r2SCAN+rVV10 gives a single Ru adatom on free-standing pristine monolayer 1H-WSe₂ under 6% biaxial tensile strain (remark: not checked against measurements) a barrier to pass through the sheet from its deepest site of 1.25 eV.